First-principles data

low-density amorphous InGaZnO4 (4.75 g/cm³), O atom (neighbours Ga at 1.87 Å (which has 5 O), Ga at 1.87 Å (4 O), Ga at 1.96 Å (5 O)), defect-free quenched configuration #7, spectral broadening 1 eV, measured ZnO peak used as the energy calibration standard by LAK with a full core hole on r2SCAN geometries (remark: not checked against measurements; a learned potential made the glass) => peak cross-section of the O K-edge absorption (1st of 2 peaks) 1.21 Mb, peak cross-section of the O K-edge absorption (2nd of 2 peaks) 1.02 Mb
wurtzite aluminum nitride (space group P6_3mc), substitutional sulfur on the nitrogen site paired with substitutional lithium on the aluminum site, charge -1, atom: S with 1 Li at 2.18 Å and 3 Al at 2.18 to 2.21 Å, part of the defect by HSE06 ΔSCF on r2SCAN geometries (remark: such values missed their lab check, which had only other elements) => core-level S 2p binding-energy shift (relative to S on N's site at charge +1) -1.63 eV
gas-phase reaction RuCl3 + SiH4 → RuHCl2 + SiH3Cl by CCSD(T)//PBE0-D3(BJ) (remark: not checked against measurements; the program warned about an electronic state) => reaction enthalpy at 298 K -70.0 kJ/mol
zincite (zinc oxide), substitutional sodium on the zinc site paired with substitutional copper on the zinc site, charge 0, spin 1, about Cs symmetry, nucleus: O with 1 Cu at 1.89 Å and 3 Zn at 2.02 to 2.04 Å, 1.89 Å from the atom with the most spin, mean of 2 alike by DD-PBE0 on HSE06 geometries => isotropic ¹⁷O hyperfine coupling a -23.8 MHz, axial ¹⁷O hyperfine coupling b (A∥ = a + 2b) -18.9 MHz, quadrupole coupling eQVzz/h of ¹⁷O -4.59 MHz, net spin on the atom (in its Voronoi cell) 0.245 electrons
rearranged form of amorphous Si3N4 with NH2 and NH, then modified (added HF: 3.4 per nm²), recoil ejection of Si from the surface, kick along the outward normal to the Si atom and not to its ligands, which has 3 Si-N and 1 Si-F bonds to the surface or its ligands and lies 2.02 Å below the highest atom, 1.16 nm² cell at 0 K by r2SCAN molecular dynamics (remark: not checked against measurements; it probably has to squeeze past another atom; a learned potential made the glass; from the kinematics of one elastic head-on hit from behind, so not a sputtering threshold) => minimum He ion energy to give the threshold recoil 42.4 eV, minimum Ne ion energy to give the threshold recoil 19.0 eV, minimum Ar ion energy to give the threshold recoil 19.1 eV, minimum Kr ion energy to give the threshold recoil 24.6 eV, minimum Xe ion energy to give the threshold recoil 31.9 eV, minimum electron energy to give the threshold recoil 198 keV
Ti-alloyed polar Pca2₁ Hf0.75Zr0.25O2 with Ti on 6.25% of cation sites, zero stress, single Hf23Zr7Ti2O64 SQS cell, homogeneous polarization switching with polar and spacer layers interchanged by HSE06 on r2SCAN+rVV10 geometries (remark: another path to the same state is lower) => calculated band gap (at the transition state) 5.1 eV
decomposition of surface-bound Al(C₂H₅)Cl₂ to surface-bound AlCl₂ and C₂H₅ on aluminum-terminated NiAl(100) by harmonic transition-state theory on rev-vdW-DF2 (remark: this method missed its lab check on barriers) => log10 of the forward rate constant in s⁻¹ (200 °C) 6.0, log10 of the forward rate constant in s⁻¹ (300 °C) 7.1, log10 of the forward rate constant in s⁻¹ (400 °C) 7.8, log10 of the backward rate constant in s⁻¹ (300 °C, per site at unit coverages) 7.2, log10 of the reaction probability per collision from the gas (300 °C) 0.0
O3/TiC(100) adsorption system with a bare substrate, undissociated, 0.82 molecules/nm² by vdW-DF2 (remark: at best metastable, as a reacted form is lower in r2SCAN+rVV10) => shortest bond from adsorbate O to surface Ti 1.95 Å
polar orthorhombic (Pca21) Hf0.5Zr0.5O2, biaxially strained (+3%) (011) film, single Hf16Zr16O64 SQS, coherent polarization reversal by exchange of the polar and nonpolar spacer layers by HSE06 on r2SCAN+rVV10 geometries (remark: not checked against measurements; may be too low, as this method's own top may lie elsewhere) => switching barrier 17.7 meV per formula unit
reaction Rh(MeCp)* → Rh(cyclo[C(CH2)CHCHCHCH])* + H* on Rh(111) by harmonic transition-state theory on r2SCAN+rVV10//rev-vdW-DF2 (remark: the same calculation in rev-vdW-DF2 missed its lab check on barriers; an adsorbate's ring lies on the surface, and has nearly left its metal; the slab's lower magnetic state isn't used) => log10 of the backward rate constant in s⁻¹ (300 °C, per site at unit coverages) 2.8
Al(CH3)2BrCl(ads) → Al(CH3)2Br(ads) + Cl(ads) on Al-terminated D023-ZrAl3(110) by r2SCAN+rVV10//rev-vdW-DF2 (remark: this method puts whole depositions too far uphill) => reaction energy (each species adsorbed separately) -0.52 eV
amorphous In-Ga-Zn oxide (In:Ga:Zn = 3:1:1), O atom (bonded to 2 In, 1 Ga and 1 Zn at 1.99 to 2.50 Å), defect-free, quenched sample 6 by HSE06 on r2SCAN geometries (remark: such values missed their lab check; a learned potential made the glass) => quadrupole coupling C_Q of ¹⁷O -2.30 MHz
the third transition state in the aqueous cleavage of the Si-Si bond of SiH2(SiH3)-SiH3 (a cluster model of silicon) by OH⁻, no further explicit waters, etchant at 1 mol/L, associative path; at this point: H transfer by ωB97M-V/SMD//B3LYP-D4 => intrinsic atomic orbital charge on the central Si 0.86 e, intrinsic atomic orbital charge on the leaving Si 0.01 e
monoclinic zirconia, substitutional scandium on the zirconium site paired with substitutional scandium on the zirconium site, charge -1, spin 1/2, about C1 symmetry, nucleus: O with 2 Sc at 2.15 to 2.19 Å and 1 Zr at 2.24 Å, with the most spin by r2SCAN on HSE06 geometries (remark: this charge is never the stable one; in a test radical the isotropic part was over 25% off the all-electron value) => isotropic ¹⁷O hyperfine coupling a -88.3 MHz, axial ¹⁷O hyperfine coupling b (A∥ = a + 2b) -115 MHz
amorphous SiO2 between Mo(110) electrodes with 1.8 more O per nm², Mg on Si's site (3.2 Å into the amorphous SiO2 from the electrode's outer plane; nearest its centre are Mg at 0.0 Å, O at 1.8 Å and O at 2.0 Å) in a stack by PBEsol on r2SCAN geometries (remark: atoms' shifts narrowly missed their lab check; one small model of the interface; the stack has a lower, rebuilt form; includes a wider rearrangement of the stack) => initial-state Mo 3d binding-energy shift caused by the defect (one atom 3.2 Å from the defect's centre) 0.01 eV, initial-state O 1s binding-energy shift caused by the defect (one atom 3.3 Å from the defect's centre) -0.15 eV, initial-state Si 2p binding-energy shift caused by the defect (one atom 3.4 Å from the defect's centre) 0.10 eV, initial-state O 1s binding-energy shift caused by the defect (mean over 2 atoms 3.6 Å from the defect's centre) 0.10 eV, initial-state Mo 3d binding-energy shift caused by the defect (one atom 3.6 Å from the defect's centre) 0.24 eV, initial-state O 1s binding-energy shift caused by the defect (one atom 3.7 Å from the defect's centre) 0.25 eV
non-crystalline Al2O3 carrying 7.2 fluorine atoms per nm² of surface, C atom (bonded to 2 F and C; C-F 1.30 Å, C-C 1.33 Å) of intact adsorbed hexafluorobutadiene, surface coverage 0.90 nm⁻² by r2SCAN+rVV10 (remark: one small patch, and a learned potential made the glass; the surface is metastable, as it has a lower form) => height above the adsorbate-free surface's top heavy atom 1.6 Å
rhombohedral perovskite lanthanum aluminate, carbon interstitial by r2SCAN with HSE06 band edges (remark: a lower state may be missing) => highest stable charge 4 e, lowest stable charge -2 e
(101)-oriented α-cristobalite SiO2 with a single-silanol surface concentration of 4.9 × 10¹⁴ cm⁻², C atom (in a molecule with no bond to the surface; bonded to 3 H and N) of intact adsorbed HNEtMe, surface coverage 0.61 nm⁻² by r2SCAN on r2SCAN+rVV10 geometries (remark: at best metastable, as a reacted form is lower) => Bader charge of C (ground state) 0.35 e, Bader charge of C (with the core hole, counting its charge) -0.79 e, adsorbate's gain of Bader electrons with the core hole (which overstates the charge transfer) 0.08
WC (tungsten carbide) (space group P-6m2), sulfur trapped by the carbon vacancy, S coordinated by 6 W and 8 C by PBEsol on rescaled r2SCAN geometries (remark: not checked against measurements) => binding energy of interstitial S to the vacancy (positive if they attract, without zero-point energy) 7.62 eV, binding energy of interstitial S to the vacancy (positive if they attract, with zero-point energy from r2SCAN) 7.61 eV
polar orthorhombic (Pca21) ZrO2 with C on 3.12% of the anion sites and compensating vacancies on 3.12% of the O sites, stress-free, Zr32C2O60 cell by r2SCAN+rVV10 => density 5.946 g/cm³, effective polar phonon frequency 296 cm-1
c-indium oxide, substitutional titanium on the indium site paired with substitutional magnesium on the indium site, charge +1, spin 1/2, on the In site with 6 O at a mean 2.18 Å and the In site with 6 O at a mean 2.19 Å, about C1 symmetry, nucleus: In with 6 O at 2.15 to 2.32 Å, 3.65 Å from the atom with the most spin by PBEsol on HSE06 geometries (remark: a lower, rearranged state exists; the isotropic part lacks core polarization) => isotropic ¹¹⁵In hyperfine coupling a -23.3 MHz, axial ¹¹⁵In hyperfine coupling b (A∥ = a + 2b) -0.81 MHz
beta-Ga2O3 (space group C2/m), Ca on Ga's site next to Ge on Ga's site, charge +1, spin 1/2, on the Ga site with 4 O at a mean 1.84 Å and the Ga site with 6 O at a mean 2.00 Å, about C1 symmetry, nucleus: Ga with 4 O at 1.81 to 1.91 Å, 1.91 Å from the atom with the most spin by PBEsol on HSE06 geometries (remark: the isotropic part lacks core polarization) => isotropic ⁶⁹Ga hyperfine coupling a -57.1 MHz, axial ⁶⁹Ga hyperfine coupling b (A∥ = a + 2b) 1.32 MHz
interstitial C near the interface of SiO2 on 4H-SiC(11-20), 1.3 Å into the amorphous SiO2 from interface 2, bonded to 1 C + 1 H + 1 O + 1 Si at charge +2, bonded to 1 O + 2 Si at charge -2 by HSE06 hybrid DFT (remark: one site in one model; one charge is only metastable; includes a wider rearrangement of the stack; the defect moves or rebonds away from this site; this method missed its lab check; includes rebonding) => vertical level above valence band of 4H-SiC (charge -1 to 0) 1.42 eV, relaxation energy after the vertical transition (charge -1 to 0) 3.04 eV, mass-weighted displacement ΔQ between the charge states (0/-1) 13.5 amu^½ Å
diamond cubic silicon (space group Fd-3m), sulfur at a substitutional site paired with gallium at a substitutional site, charge 0, spin 1/2, about C3v symmetry, nucleus: Ga with 3 Si at 2.38 Å and 1 S at 2.59 Å, part of the defect, 4.0 Å from the atom with the most spin by PBEsol on HSE06 geometries (remark: probably depends on the cell's size; the isotropic part lacks core polarization) => isotropic ⁶⁹Ga hyperfine coupling a 7.97 MHz, axial ⁶⁹Ga hyperfine coupling b (A∥ = a + 2b) 5.29 MHz
Al adatom on the Se side of free-standing monolayer Janus 2H-WSSe by r2SCAN+rVV10 (remark: such values missed their lab check) => transition level above valence band (+1/0) 1.29 eV, transition level below conduction band (+1/0) 0.56 eV, transition level relative to the vacuum level (+1/0) -4.38 eV, transition level above valence band (0/-1) 2.15 eV, transition level below conduction band (0/-1) -0.29 eV, transition level relative to the vacuum level (0/-1) -3.52 eV
o-Hf0.5Zr0.5O2(100) on a-SiO2, Si atom (bonded to 4 O at 1.59 to 1.82 Å; 2.9 Å from the defect's centre; 6.1 Å into the amorphous SiO2 from the other interface) at an O vacancy (charge +2; 4.6 Å into the amorphous SiO2 from the interface) in a stack by PBEsol ΔSCF on HSE06 geometries (remark: atoms' shifts narrowly missed their lab check; one small model of the interface; the alloy is an ordered stand-in; atoms move off their sites; the frozen core made Si's shifts 12% too large in test molecules; not converged with the cell's size) => core-level Si 2p binding-energy shift (relative to the mean line inside the amorphous SiO2 without the defect) 1.42 eV, initial-state part of the Si 2p shift (relative to the mean line inside the amorphous SiO2 without the defect) 1.47 eV
bare Ru(0001), C atom (bonded to 3 H and N; one of 4 alike) of intact adsorbed Zr(NEtMe)4, coverage 0.63 per nm² by RPBE ΔSCF on r2SCAN+rVV10 geometries (remark: its lab check passed, but had no case like this) => core-level C 1s binding energy (from the Fermi level, calibrated to one measured line) 285.31 eV
MoP (space group P-6m2), interstitial F, under 1 bar of F2, if no compound forms by r2SCAN+rVV10 on rescaled r2SCAN geometries (remark: not checked against measurements) => log10 of the solubility in F atoms per host atom (100 °C) -12.5, log10 of the solubility in F atoms per host atom (400 °C) -9.1, log10 of the solubility in F atoms per host atom (800 °C) -7.5
the gas-phase protolysis MoO2(CH3O)Cl + CH3OH → MoO2(CH3O)2 + HCl by transition-state theory with Eckart tunneling on r2SCAN-D4//ωB97X-D3(BJ) (remark: the same calculation in ωB97M-V missed its lab check on rates) => log10 of the rate constant in cm³ molecule⁻¹ s⁻¹ (100 °C, high-pressure limit) -16.9, log10 of the rate constant in cm³ molecule⁻¹ s⁻¹ (200 °C, high-pressure limit) -16.5, log10 of the rate constant in cm³ molecule⁻¹ s⁻¹ (300 °C, high-pressure limit) -16.1, log10 of the rate constant in cm³ molecule⁻¹ s⁻¹ (400 °C, high-pressure limit) -15.9
In-Ga-O in the amorphous phase (In:Ga at. ratio 1:5), O atom (bonded to 1 In and 2 Ga; 3.10 Å from the defect) at an O vacancy (charge +2; the missing O was bonded to 1 In and 2 Ga; nearest metals Ga at 1.7 Å, Ga at 2.3 Å, In at 2.5 Å, Ga at 3.0 Å and Ga at 3.2 Å) by r2SCAN meta-GGA (remark: not checked against measurements; a learned potential made the glass; without the cell's charged background, about 0.2 eV higher per unit of positive charge; with the core hole its sign may differ) => initial-state O 1s binding-energy shift (relative to its element's mean in the defect-free film) -0.55 eV, initial-state O 1s binding-energy shift (relative to the same atom without the defect) -0.17 eV
monoclinic hafnium oxide (space group P2_1/c), substitutional boron on the hafnium site, defect charge +3, off-center B resembling an interstitial next to a vacancy, scattering by free carriers excluded, 1e20 defects per cm³ by PBEsol (partly with r2SCAN force constants) + T-matrix and Boltzmann transport (remark: the same calculation in r2SCAN missed its lab check on dopants that give free carriers; the defect's scattering is probably a little low; the host's anharmonic force constants fit less well than usual) => mean phonon-defect scattering rate from the force-constant change alone (1.5 THz) 17 ns⁻¹, mean phonon-defect scattering rate from the force-constant change alone (2 THz) 65 ns⁻¹, mean phonon-defect scattering rate from the force-constant change alone (3 THz) 140 ns⁻¹, mean phonon-defect scattering rate from the force-constant change alone (4 THz) 130 ns⁻¹, mean phonon-defect scattering rate from the force-constant change alone (6 THz) 140 ns⁻¹, mean phonon-defect scattering rate from the force-constant change alone (8 THz) 170 ns⁻¹
TaN (tantalum nitride) (space group P-6m2), beryllium diffusion via vacancies, replacing nitrogen, with a nitrogen-site vacancy as its partner by optB86b-vdW on r2SCAN geometries (remark: not checked against measurements; may not be converged with the cell's size) => solute-vacancy binding energy (positive if they attract) 0.73 eV